Calculated properties

tetragonal polymorph of ZrO2 (P42/nmc) with 3.12% of its cation sites taken by Mg and 3.12% by Mo, zero pressure, one Zr30MgMoO64 SQS by HSE06 on r2SCAN+rVV10 geometries (remark: the same calculation in r2SCAN+rVV10 missed its lab check) → relative energy (polar Pca2_1 phase = 0) 9.5 meV per formula unit
tetragonal polymorph of ZrO2 (P42/nmc) with 3.12% of its cation sites taken by Ga and 3.12% by V, zero pressure, one Zr30GaVO64 SQS by DFT (PBEsol) (remark: the same calculation in r2SCAN+rVV10 missed its lab check) → relative energy (polar Pca2_1 phase = 0) -6.5 meV per formula unit
scandium and phosphorus co-doped Hf0.5Zr0.5O2, monoclinic P21/c polymorph, 3.12% and 3.12% of cation sites respectively, zero pressure, one Hf15Zr15ScPO64 SQS by HSE06 on r2SCAN+rVV10 geometries (remark: not checked against measurements) → relative energy (polar Pca2_1 phase = 0) -58.7 meV per formula unit
antipolar Pbca phase of HfO2 with 6.25% of the cations replaced by Y, another 6.25% by Gd and 3.12% of the O atoms removed for charge compensation, zero pressure, one Hf28Y2Gd2O62 SQS by r2SCAN+rVV10 (remark: not checked against measurements) → relative energy (polar Pca2_1 phase = 0) -7.2 meV per formula unit